- ZrAl (Cmcm), Zr vacancy: r2SCAN + defect scattering theory (remark: not checked against measurements) orientationally averaged specific residual resistivity (dilute limit) 42.9 μΩ cm per at.%, a-axis residual resistivity per atomic percent in the dilute limit 19.0 μΩ cm per at.%, residual resistivity increase per at.% of defects along [010], dilute limit 60.6 μΩ cm per at.%, specific residual resistivity along the c axis (dilute limit) 49.0 μΩ cm per at.%
- a-In-Ga-O (cation ratio In:Ga = 1:5), O atom (bonded to 1 In and 2 Ga at 1.84 to 2.07 Å) (the lower in coupling of 2 such), defect-free quenched configuration #1: r²SCAN (remark: such values missed their lab check; a learned potential made the glass) C_Q(¹⁷O) 4.77 MHz, EFG asymmetry parameter η 0.31
- coherent epitaxial Re film on Ta(100): RPBE (remark: the same calculation in r2SCAN+rVV10 missed its lab check on wetting) ΔE$_f$ (ML 1) per atom vs. unstrained bulk metal, negative for wetting 0.15 eV, incremental formation energy per atom of layer 2 vs. unstrained bulk metal 0.36 eV, incremental formation energy per atom of layer 3 vs. unstrained bulk metal 0.15 eV, change in surface free energy from the first ML at 0 K, with the metal chemical potential set to the bulk metal 0.22 J/m², binding energy per atom of the first monolayer relative to free atoms (positive = bound) 6.89 eV, subsurface burial energy of the first monolayer, per atom (negative if burial is favored) -0.61 eV
- amorphous SiO$_2$ with 4.1 OH/nm², bis(ethylbenzene)molybdenum adsorbed, 1.45 nm² periodic slab model: ωB97M-V//r2SCAN+rVV10 (remark: not checked against measurements; one patch of a glass that a learned potential made; the slab has a lower form) energy change on adsorption of the intact molecule (negative if bound) -1.36 eV
- polar orthorhombic (Pca21) HfO$_2$ with Lu on 12.5% of the cation sites and Nb on 12.5% of the cation sites, fully relaxed, one Hf$_{24}$Lu$_4$Nb$_4$O$_{64}$ SQS, lowest unconstrained polarization switching pathway found for 32 f.u.: r2SCAN+rVV10 V/N$_{cation}$ at the transition state 33.51 Å^3, computed band gap E$_g$ (at the transition state) 3.48 eV
- IrLu$_3$ (Pnma, #62), r2SCAN-relaxed structure, c < a < b: LAK areal ballistic conductance for transport normal to the (111) plane 0.270 ×10¹⁵ S/m²
- Al$_5$O$_{12}$Y$_3$ garnet, Ti at an interstitial site, atoms exchanged with reservoirs of the pure elements: HSE06 (remark: a lower state may be missing; a hybrid suits this metal reservoir poorly; not checked against measurements) defect formation energy at mid-gap 0.83 eV, thermodynamically stable charge state at E$_F$ = E$_{VBM}$ + E$_g$/2 3 e, defect formation energy ΔH$_D$,q (q = +4, E$_F$ = E$_V$) -11.25 eV, defect formation energy ΔH$_D$,q (q = +3, E$_F$ = E$_V$) -8.61 eV, defect formation energy ΔH$_D$,q (q = +2, E$_F$ = E$_V$) -4.46 eV, defect formation energy ΔH$_D$,q (q = 0, E$_F$ = E$_V$) 6.87 eV
- Si(111)-Br surface, reaction H2(g) + Br* → H* + HBr(g) (exchange with a surface group; the two bonds swap partners) at a surface Si atom, 1.15 nm² simulation cell: HSE06-D3(BJ)//r2SCAN+rVV10 with a CCSD(T) cluster correction (remark: not checked against measurements) energy of reaction between isolated reactants and isolated products 0.75 eV, energy of reaction from isolated reactants to adsorbed products, before any product desorbs 0.48 eV, desorption energy of the gaseous product 0.27 eV
- otherwise H-covered Si(110), reaction SiH4(g) → SiH3* + H* (dissociative adsorption; SiH3 goes to the Ge atom and H to the Si atom) at two bonded surface atoms (bare Si and bare Ge), 1.25 nm² cell: HSE06-D3(BJ)//r2SCAN+rVV10 with a CCSD(T) cluster correction (remark: not checked against measurements) precursor-state adsorption energy before reaction (negative = bound) -0.34 eV, E$_{rxn}$ (product vs. separated reactants) -2.12 eV
- clean (0001) surface of ruthenium, reaction C2H5S* → C2H5* + S* at a full inhibitor layer of ethanethiol (bound by EtSH → C2H5S* + ½ H2; 6.3 per nm²), 1.57 nm² periodic slab model: transition-state theory on rev-vdW-DF2//r2SCAN+rVV10 (remark: r2SCAN+rVV10 missed its lab check on layers' densities and losses; its electronic state is in doubt; the products may lie far above their lowest places) log10(k_−1/s⁻¹) for the reverse step at 250 °C 5.7
- the aqueous equilibrium [BF(OH)3]⁻ + HF ⇌ [BF2(OH)2]⁻ + H2O: r2SCAN-D4/SMD//B3LYP-D4 with 12 explicit outer waters (remark: not checked against measurements, and ωB97M-V/SMD's mean absolute error on binding constants is 1.8 log units) base-10 logarithm of the equilibrium constant at 25 °C 3.4
- gas-phase electron–CFBr collision process yielding the CF⁺ fragment ion, a neutral Br atom and 2 free electrons: r2SCAN-D4//ωB97X-D3(BJ) thermodynamic threshold energy at 0 K 12.29 eV
- rutile TiO2, (100) film clamped to the lattice of SnO2, space group Pnn2, the ideal rutile cell's axes: LDA (remark: not checked against measurements; the cell is polar, so this may be a frozen ferroelectric's response; undoped rutile TiO2 comes out much too soft) polarization estimated from nominal ionic charges 56.6 μC/cm2
- gas-phase reaction GeH3(iPr) → GeH2 + C3H8: transition-state theory on ωB97M(2)//PBE0-D3(BJ) (remark: not checked against measurements) lg(k∞/s⁻¹) at T = 200 °C -14.7, lg(k∞/s⁻¹) at T = 300 °C -9.7, lg(k∞/s⁻¹) at T = 400 °C -6.2
- Ge (Fd-3m), ordered alloy with Sn on 1 of 2 Ge sites, neutral GeSn cell of symmetry F-43m, in shear on (111) along [11-2], other stresses relaxed: PBEsol (remark: not checked against measurements; earlier instabilities weren't tested) theoretical shear strength at the first true-stress peak 3.09 GPa, critical engineering shear strain at the stress peak 21 %, change in ideal shear strength relative to the pure host -34.8 %
- CH$_2$C* dissociation to CHC* + H* on the (110) face of the γ phase of TiAl, Al-terminated: rev-vdW-DF2 C-H bond length in the transition state (breaking bond) 1.27 Å, ν$_{imag}$ of the transition state (magnitude, slab frozen) 120 1/cm, transition-state net Bader charge of the adsorbate -2.46 e, ZPE correction to the forward barrier -0.10 eV